crystal, space group, system, theory, remark, result
reaction TiCpCl3* → TiCpCl2* + Cl* on Si-terminated C54-TiSi2(111) precovered with 7.3 CH3 per nm², -, in-plane cell area 1.36 nm², rev-vdW-DF2, "this method missed its lab check on clean surfaces' barriers; the barrier may be too high, as the path starts above the reactants' lowest state; the surface itself rearranges; counts from the reactant's rearranged layer; the top may be too high, as its layer is in a higher form than the reactant's; may include a further rebuilding of the surface", saddle-point energy with respect to the gaseous reactant 0.55 eV
wurtzite GaN, P63mc, "F on N's site next to Ge on Ga's site, net spin 1 μB at charge +2 and 0 μB at charge +1", HSE06 + one-dimensional multiphonon theory, "one charge is never the lowest (negative U); the pair isn't bound at some charges; such values missed their lab check badly, and real capture can be far faster", "direct nonradiative multiphonon hole capture cross section at room temperature, initial charge state +1 1.3e-17 cm²; direct nonradiative multiphonon hole capture cross section at T = 150 K, initial charge state +1 1.9e-18 cm²; direct nonradiative multiphonon hole capture cross section at T = 450 K, initial charge state +1 3.5e-17 cm²; Cp (300 K, direct multiphonon capture, defect charge q = +1 before capture) 1.3e-10 cm³/s; activation energy of the hole capture cross section near 300 K for charge state +1 0.07 eV"
zirconium carbide (ZrC), "Fm-3m, #225", "chromium diffusing by the vacancy mechanism, substitutional on the Zr site, paired with V_Zr", optB86b-vdW on r2SCAN geometries, not checked against measurements, "vacancy–solute binding energy, positive for attraction 1.56 eV"
α-cristobalite SiO2(101) with 4.9 single silanols per nm², -, "band of the Hf-O stretch of OH bonded to Hf (the highest in wavenumber of 3 such; one mode per cell) at the reacting site before the step Hf-O-H* + AlMe3 → Hf-O-AlMe2* + CH4 (earlier: HfCl4 binds at O-H and loses Cl as HCl, then H2O replaces the grafted group's Cl with OH, releasing HCl (three times)), 1.6 nm² cell", DFT (PBEsol), "not checked against measurements; less sure, as it couples to atoms that were held", IR band intensity per simulation cell (electric field along the surface normal) 88 km/mol
ruthenium (Ru), "Fm-3m, #225", "under uniaxial tension along [221], all other stress components relaxed", r2SCAN meta-GGA, past the first instability in r2SCAN, shortest Ru–Ru bond length at peak stress among bonds present in the unstrained crystal 2.64 Å; longest Ru–Ru bond length at peak stress (bonds as defined in the unstrained crystal) 3.07 Å
the gas-phase ion-pair formation e⁻ + AlCl2(hmds) → AlCl2⁻ + hmds⁺ (rearranged) + e⁻, -, hmds: bis(trimethylsilyl)amido, B2GP-PLYP-D3(BJ)//ωB97X-D3(BJ), not checked against measurements, thermodynamic threshold energy at 0 K 8.22 eV
alpha-Al2O3, R-3c, "Ga on Al's site next to Zn on Al's site, charge +1, spin 1, about C1 symmetry, nucleus: O with 3 Al at 1.89 to 1.96 Å and 1 Zn at 2.07 Å, 2.63 Å from the atom with the most spin", DD-PBE0 on HSE06 geometries, "HSE06, which gave the structure, may spread the hole too far", isotropic ¹⁷O hyperfine constant A_iso -18.8 MHz; ¹⁷O anisotropic HFCC A_aniso (A∥ = A_iso + 2A_aniso) -25.8 MHz; eQV_zz/h at the ¹⁷O nucleus -5.71 MHz; spin density integrated over the atom's Voronoi cell 0.318 electrons
titanium interstitial in methylated silica glass (SiCOH) with two methyls per three silicon atoms, -, "net charge +1, mean of the cells", PBEsol on r2SCAN geometries, not checked against measurements; the glass is a bond-switching model; an electronic state is unsure; a lower path may be missing, diffusion barrier for 10 Å of travel starting at the global-minimum site 2.45 eV
"O-substituted AlN (P63mc, N-site dopant fraction 6.25%, dopant concentration 3.0×10²¹ cm⁻³)", -, "periodic neutral impurities, r2SCAN lattice of the undoped host, spin-orbit coupling neglected", LAK on r2SCAN geometries, not checked against measurements; one dopant per cell can't show mixed charge states, number of free electrons per dopant atom 1
O vacancy near an interface of the ZrO2/SiO2/Si(001) stack, -, "0.4 Å into a-SiO2 from interface 3, where SiO2 meets ZrO2 (second interface), neighbours: 1 Si, 2 Zr", HISS, one site in one model; the same calculation in HSE06 missed its lab check, +2/0 trap level above the silicon valence band edge 0.06 eV
clean MgO(100), -, "N atom (bonded to H, C and Si, and to Mg of the surface; one of 2 alike) of intact adsorbed SiH2(NHtBu)2, adsorbate coverage of 0.71 per nm²", HSE06 ΔSCF on r2SCAN+rVV10 geometries, not checked against measurements, "core-level N 1s binding-energy shift (relative to N bonded to H, C and Si in gaseous SiH2(NHtBu)2) -0.92 eV"
amorphous InGaO_x (In/Ga = 1/5), -, "Ga atom (neighbours O at 1.81, 1.87 and 1.88 Å; H at 1.62 Å; nearest metal Ga at 3.09 Å; 1.62 Å from the defect) at an O vacancy holding two H (charge +2; as one H on metal and a hydroxyl; the missing O was bonded to 1 In and 2 Ga; nearest metals Ga at 1.8 Å, Ga at 1.9 Å, In at 2.5 Å, Ga at 3.2 Å and Ga at 3.6 Å)", LAK on r2SCAN geometries, such values missed their lab check; a learned potential made the glass, C_Q(⁷¹Ga) 14.5 MHz; asymmetry ηQ of the quadrupole coupling tensor 0.88